DFT results

(101) surface of α-cristobalite SiO₂ with a single-silanol density of 4.9 nm⁻², C atom (in C12H14Y; bonded to H, 2 C and Y; one of 8 alike) of the adsorbed product of the step O-H* + Y(MeCp)3 → O-Y(MeCp)2* + MeCpH, θ = 0.61 nm⁻² by PBEsol ΔSCF on r²SCAN+rVV10 geometries (remark: its lab check passed, but had no case like this; the product may have lower forms) => EB(C 1s) (adsorbate-free surface E_vac = 0, calibrated to one experimental line) 289.23 eV
hydroxylated wurtzite ZnO(0001) surface with 5.6 OH per nm² in bridge sites, C atom (in C4H12InN2; bonded to 3 H and N; C-N 1.44 Å; one of 2 alike) of the adsorbed product of the step O-H* + In(NMe2)3 → O-In(NMe2)2* + HNMe2, θ = 0.92 nm⁻² by PBEsol ΔSCF on r²SCAN+rVV10 geometries (remark: its lab check passed, but had no case like this; the slab has an unscreened polarization field; the slab's own field lowers the top's lines by roughly 0.2 eV against the substrate's; the product may have lower forms) => EB(C 1s) (adsorbate-free surface E_vac = 0, calibrated to one experimental line) 288.54 eV